DFT results

BaF₆Fe (space group R3̄m) was studied in r2SCAN+U, where its site moments (Fe) equals 3.50 μB.
Within r²SCAN, Li₂GeO₃ (lithium metagermanate) (space group Cmc2₁) is found to have a bulk modulus of 76 GPa.